* NiIrGaGe [R3]: a learned potential, on a structure that the potential relaxed and DFT didn't volume after relaxation with a machine-learning interatomic potential instead of DFT 13.47 Å^3/atom, E_f (MLIP energy and geometry, not DFT-relaxed) -0.396 eV per atom, MLP-predicted formation energy with respect to competing phases for a structure relaxed by the MLP only, without DFT 37 meV/atom